{"formula": "low-density non-crystalline InGaZnO4 (mass density 5.24 g/cm³)", "case": "Zn atom (bonded to 4 O at 1.90 to 2.06 Å), quenched, defect-free, sample ID 5", "xc": "HSE06 on r2SCAN geometries", "remark": "such values missed their lab check; a learned potential made the glass", "⁶⁷Zn C_Q [MHz]": -24.3}